Compound & Symmetry & Method & Volume [Å³ per atom] \\
\hline
Li$_{2}$MgPt$_{3}$O$_{8}$ & R-3m & DFT (r2SCAN) & 11.3 \\